La2Ni2Te [P63/mmc] by r2SCAN+rVV10 => net spin moment 0.00 μB/atom
hexagonal diamond silicon [P6_3/mmc] by r2SCAN+rVV10 => ΔEf 0.01 eV atom⁻¹
(20-1)-oriented V5RbSe8 surface [C2/m] by r2SCAN => ΔE_H* (r2SCAN) 0.61 eV
Ag2MgGeS4 [I-4] by DD-RSH-CAM with spin-orbit coupling => calculated E_gap 3.07 eV